Simulation summary

## VZr2Te6 in C2/m, monoclinic
rVV10 results
lowest optical phonon at the zone centre (negative if imaginary): 46.89 cm⁻¹

## Sn4InCu2Au in P-3m1, trigonal
PBEsol results
lowest optical phonon at the zone centre (negative if imaginary): 48.37 cm⁻¹

## Cu4Ca3Si2 in C2/m, monoclinic
PET-OMat-S (machine-learned potential) results
lowest optical phonon at the zone centre (negative if imaginary): 71.67 cm⁻¹

## Ti2VMo2 in R-3m
MACE-MPA-0 (machine-learned potential) results
lowest optical phonon at the zone centre (negative if imaginary): 169.9 cm⁻¹

## Cd3O2S in Cc
PBEsol results
lowest optical phonon at the zone centre (negative if imaginary): 39.98 cm⁻¹

## Ru2CoAl2 in I4/mmm
LDA results
lowest optical phonon at the zone centre (negative if imaginary): 154.1 cm⁻¹

## Pt2ZrSi2 in P4/nmm, tetragonal
PBEsol results
lowest optical phonon at the zone centre (negative if imaginary): 63.76 cm⁻¹

## CoMoVTi in P4mm, tetragonal
MACE-MPA-0 (machine-learned potential) results
lowest optical phonon at the zone centre (negative if imaginary): 120.6 cm⁻¹

## InGaAlP3 in Cc
PET-OMat-S+D3(BJ) (machine-learned potential) results
lowest optical phonon at the zone centre (negative if imaginary): 58.70 cm⁻¹

## Al4GaPt in I4_1/amd, tetragonal
PBEsol results
lowest optical phonon at the zone centre (negative if imaginary): 107.4 cm⁻¹

## AgBa2 in I4/mmm, tetragonal
PBEsol results
lowest optical phonon at the zone centre (negative if imaginary): 54.84 cm⁻¹

## Na2CdGeO4 in I-4
r²SCAN results
lowest optical phonon at the zone centre (negative if imaginary): 126.6 cm⁻¹